Simulation summary

* (101)-oriented alpha-cristobalite SiO$_{2}$ with 4.9 Q3 Si-OH surface sites per nm², band of the O-H stretch of weakly hydrogen-bonded OH bonded to Si (the higher in wavenumber of 2 such; one mode per cell) at the reacting site before the step Hf-O-H* + TiCl4 → Hf-O-TiCl3* + HCl (earlier: HfCl4 binds at O-H and loses Cl as HCl, then H2O replaces the grafted group's Cl with OH, releasing HCl (three times)), 1.6 nm² cell: DFT (PBEsol) (remark: such values missed their lab check in r2SCAN+rVV10) harmonic wavenumber 3617 1/cm
* hydroxylated monoclinic HfO$_{2}$($\bar{1}$11) with terminal and bridging OH densities of 2.3 and 2.3 nm⁻² respectively, loss peak (mostly the O-H stretch of OH bonded to two Hf) in the infrared difference spectrum (after less before, reacting groups only, field normal to the surface, 20 cm-1 line width) of the step O-H* + O-Hf(OH)3* → (O)2Hf(OH)2* + H2O (earlier: HfCl4 binds at O-H and loses Cl as HCl, then H2O replaces the grafted group's Cl with OH, releasing HCl (three times)), 1.3 nm² cell: r2SCAN+rVV10 (remark: such values missed their lab check in r2SCAN+rVV10; the product may have lower forms) harmonic wavenumber 3777 1/cm